formula & space group & case & method & result \\
\hline
CaCs$_2$ClI$_3$(010) surface & Immm, no. 71 & 15.1 Å thick & PBEsol & electron affinity 1.7 eV \\
MoLaN$_2$ & P4/mmm, no. 123 & - & HSE06 & elastic Debye temperature 552.9 K \\